r2SCAN+SOC run on tetragonal hafnium silicon selenide (HfSiSe) in #129, mobile electrons (remark: The undoped crystal's own electrons and holes change the coefficient by 10 μV/K or more up to 10²¹ per cm³ at 300 K, up to 10²¹ at 600 K and up to 10²¹ at 900 K, and the second set's often at heavier doping and lower temperature too. Those values, of which some even have their sign reversed, hang on the overlap, and on giving electrons and holes the same relaxation time. r2SCAN can close a real gap. HSE06 gives these bands no gap) finished: thermopower at 900 K for a doping level of 1e+18 cm⁻³ = -2 μV K⁻¹, thermopower at 900 K for a doping level of 1e+19 cm⁻³ = -2 μV K⁻¹, thermopower at 900 K for a doping level of 1e+20 cm⁻³ = -2 μV K⁻¹, thermopower at 900 K for a doping level of 1e+21 cm⁻³ = -6 μV K⁻¹
r2SCAN+SOC run on tetragonal Cu₂CdGeTe₄ in #121, holes in the valence band (remark: The undoped crystal's own electrons and holes change the coefficient by 10 μV/K or more up to 10¹⁹ per cm³ at 300 K, up to 10²⁰ at 600 K and up to 10²⁰ at 900 K, and the second set's often at heavier doping and lower temperature too. Those values, of which some even have their sign reversed, hang on the gap, and on giving electrons and holes the same relaxation time. r2SCAN usually makes a gap too narrow. HSE06 gives these bands a gap of 0.48 eV) finished: thermopower at 900 K for a doping level of 1e+18 cm⁻³ = -25 μV K⁻¹, thermopower at 900 K for a doping level of 1e+19 cm⁻³ = -7 μV K⁻¹, thermopower at 900 K for a doping level of 1e+20 cm⁻³ = 122 μV K⁻¹, thermopower at 900 K for a doping level of 1e+21 cm⁻³ = 95 μV K⁻¹
HSE06+SOC run on rhombohedral scandium oxide (Sc₂O₃) in #167, mobile electrons finished: thermopower at 900 K for a doping level of 1e+18 cm⁻³ = -866 μV K⁻¹, thermopower at 900 K for a doping level of 1e+19 cm⁻³ = -668 μV K⁻¹, thermopower at 900 K for a doping level of 1e+20 cm⁻³ = -469 μV K⁻¹, thermopower at 900 K for a doping level of 1e+21 cm⁻³ = -272 μV K⁻¹
r2SCAN+SOC run on C40 molybdenum disilicide, holes in the valence band (remark: The undoped crystal's own electrons and holes change the coefficient by 10 μV/K or more up to 10¹⁹ per cm³ at 300 K, up to 10²⁰ at 600 K and up to 10²⁰ at 900 K, and the second set's often at heavier doping and lower temperature too. Those values hang on the gap, and on giving electrons and holes the same relaxation time. HSE06 gives these bands a gap of 0.54 eV) finished: thermopower at 900 K for a doping level of 1e+18 cm⁻³ = 33 μV K⁻¹, thermopower at 900 K for a doping level of 1e+19 cm⁻³ = 52 μV K⁻¹, thermopower at 900 K for a doping level of 1e+20 cm⁻³ = 165 μV K⁻¹, thermopower at 900 K for a doping level of 1e+21 cm⁻³ = 115 μV K⁻¹
HSE06+SOC run on triclinic ordered Ba₀.₂₅Sr₀.₇₅BiO₃ in #1, mobile electrons finished: thermopower at 900 K for a doping level of 1e+18 cm⁻³ = -508 μV K⁻¹, thermopower at 900 K for a doping level of 1e+19 cm⁻³ = -359 μV K⁻¹, thermopower at 900 K for a doping level of 1e+20 cm⁻³ = -194 μV K⁻¹, thermopower at 900 K for a doping level of 1e+21 cm⁻³ = -85 μV K⁻¹
r2SCAN+SOC run on rhombohedral ScHCl in #166, mobile electrons (remark: The undoped crystal's own electrons and holes change the coefficient by 10 μV/K or more up to 10²¹ per cm³ at 300 K, up to 10²¹ at 600 K and up to 10²¹ at 900 K, and the second set's often at heavier doping and lower temperature too. Those values hang on the overlap, and on giving electrons and holes the same relaxation time. r2SCAN can close a real gap. HSE06 gives these bands no gap) finished: thermopower at 900 K for a doping level of 1e+18 cm⁻³ = -40 μV K⁻¹, thermopower at 900 K for a doping level of 1e+19 cm⁻³ = -41 μV K⁻¹, thermopower at 900 K for a doping level of 1e+20 cm⁻³ = -43 μV K⁻¹, thermopower at 900 K for a doping level of 1e+21 cm⁻³ = -56 μV K⁻¹
r2SCAN+SOC run on monoclinic antimony pentoxide (Sb₂O₅) in #15, mobile electrons finished: thermopower at 900 K for a doping level of 1e+18 cm⁻³ = -465 μV K⁻¹, thermopower at 900 K for a doping level of 1e+19 cm⁻³ = -272 μV K⁻¹, thermopower at 900 K for a doping level of 1e+20 cm⁻³ = -108 μV K⁻¹
r2SCAN+SOC run on monoclinic strontium hypophosphite (Sr(H₂PO₂)₂) in #15, mobile electrons finished: thermopower at 900 K for a doping level of 1e+18 cm⁻³ = -771 μV K⁻¹, thermopower at 900 K for a doping level of 1e+19 cm⁻³ = -573 μV K⁻¹, thermopower at 900 K for a doping level of 1e+20 cm⁻³ = -375 μV K⁻¹, thermopower at 900 K for a doping level of 1e+21 cm⁻³ = -182 μV K⁻¹
r2SCAN+SOC run on cubic Ba₃Zn₅In₂O₁₁ in #216, mobile electrons finished: thermopower at 900 K for a doping level of 1e+18 cm⁻³ = -476 μV K⁻¹, thermopower at 900 K for a doping level of 1e+19 cm⁻³ = -282 μV K⁻¹, thermopower at 900 K for a doping level of 1e+20 cm⁻³ = -114 μV K⁻¹
r2SCAN+SOC run on cubic Cu₄Al in #198, holes in the valence band (remark: The undoped crystal's own electrons and holes change the coefficient by 10 μV/K or more up to 10²¹ per cm³ at 300 K, up to 10²¹ at 600 K and up to 10²¹ at 900 K, and the second set's often at heavier doping and lower temperature too. Those values hang on the overlap, and on giving electrons and holes the same relaxation time. r2SCAN can close a real gap. HSE06 gives these bands no gap) finished: thermopower at 900 K for a doping level of 1e+18 cm⁻³ = 3 μV K⁻¹, thermopower at 900 K for a doping level of 1e+19 cm⁻³ = 3 μV K⁻¹, thermopower at 900 K for a doping level of 1e+20 cm⁻³ = 3 μV K⁻¹, thermopower at 900 K for a doping level of 1e+21 cm⁻³ = 5 μV K⁻¹
r2SCAN+SOC run on cubic thorium dioxide (ThO₂) in #225, holes in the valence band finished: thermopower at 900 K for a doping level of 1e+18 cm⁻³ = 892 μV K⁻¹, thermopower at 900 K for a doping level of 1e+19 cm⁻³ = 694 μV K⁻¹, thermopower at 900 K for a doping level of 1e+20 cm⁻³ = 495 μV K⁻¹, thermopower at 900 K for a doping level of 1e+21 cm⁻³ = 298 μV K⁻¹
HSE06+SOC run on rhombohedral YSc(BO₃)₂ in #148, holes in the valence band finished: thermopower at 900 K for a doping level of 1e+18 cm⁻³ = 852 μV K⁻¹, thermopower at 900 K for a doping level of 1e+19 cm⁻³ = 654 μV K⁻¹, thermopower at 900 K for a doping level of 1e+20 cm⁻³ = 456 μV K⁻¹, thermopower at 900 K for a doping level of 1e+21 cm⁻³ = 259 μV K⁻¹
HSE06+SOC run on hexagonal ScAuGe in #186, holes in the valence band finished: thermopower at 900 K for a doping level of 1e+18 cm⁻³ = 10 μV K⁻¹, thermopower at 900 K for a doping level of 1e+19 cm⁻³ = 11 μV K⁻¹, thermopower at 900 K for a doping level of 1e+20 cm⁻³ = 18 μV K⁻¹, thermopower at 900 K for a doping level of 1e+21 cm⁻³ = 37 μV K⁻¹
HSE06+SOC run on trigonal BaNbVO₆ in #143, holes in the valence band finished: thermopower at 900 K for a doping level of 1e+18 cm⁻³ = 838 μV K⁻¹, thermopower at 900 K for a doping level of 1e+19 cm⁻³ = 640 μV K⁻¹, thermopower at 900 K for a doping level of 1e+20 cm⁻³ = 442 μV K⁻¹, thermopower at 900 K for a doping level of 1e+21 cm⁻³ = 251 μV K⁻¹
HSE06 hybrid DFT run on tetragonal PrPt₃B in #99, holes in the valence band finished: thermopower at 900 K for a doping level of 1e+18 cm⁻³ = 1 μV K⁻¹, thermopower at 900 K for a doping level of 1e+19 cm⁻³ = 1 μV K⁻¹, thermopower at 900 K for a doping level of 1e+20 cm⁻³ = 2 μV K⁻¹, thermopower at 900 K for a doping level of 1e+21 cm⁻³ = 6 μV K⁻¹
r2SCAN+SOC run on triclinic PdSi₃P₂ in #1, mobile electrons (remark: The undoped crystal's own electrons and holes change the coefficient by 10 μV/K or more up to 10¹⁸ per cm³ at 300 K, up to 10¹⁹ at 600 K and up to 10²⁰ at 900 K, and the second set's often at heavier doping and lower temperature too. Those values hang on the gap, and on giving electrons and holes the same relaxation time. r2SCAN usually makes a gap too narrow. HSE06 gives these bands a gap of 0.35 eV) finished: thermopower at 900 K for a doping level of 1e+18 cm⁻³ = -30 μV K⁻¹, thermopower at 900 K for a doping level of 1e+19 cm⁻³ = -61 μV K⁻¹, thermopower at 900 K for a doping level of 1e+20 cm⁻³ = -145 μV K⁻¹, thermopower at 900 K for a doping level of 1e+21 cm⁻³ = -84 μV K⁻¹